Computed values

formula, space group, case, method, net moment [μB per atom]
CaMnBi2, No. 129, "+3.6% equibiaxial strain in (100), other strain components zero", GGA-PBEsol, 0.00